r²SCAN ΔSCF on r²SCAN+rVV10 geometries gives a C atom (in C10H28GeO2SbSi2; bonded to 2 H, O and C; one of 2 alike) of the adsorbed product of the step O-Ge(OEt)3* + Sb(SiMe3)3 → O-Ge(OEt)2(Sb(SiMe3)2)* + SiMe3(OEt) (earlier: Ge(OEt)4 binds at O-H and loses OEt as EtOH) on hydroxylated α-cristobalite SiO2(101) (single silanols, 4.9 OH/nm²) (coverage 0.61 per nm²) (remark: its lab check passed, but had no case like this; the product may have lower forms; less sure, as electrons probably drifted into a level that the hole pulls down) a BE(C 1s) relative to E_vac of the surface prior to adsorption (single-line experimental calibration) of 292.00 eV.